Calculated properties

perovskite SrTiO₃:Ca (4 Ca_Sr per 8 f.u.), one quasi-random cell, (001) film at +2% biaxial strain, space group Pm | GGA-PBEsol (remark: not checked against measurements; for one orientation of the dopants) | mean in-plane stress (positive if tensile) 3.3 GPa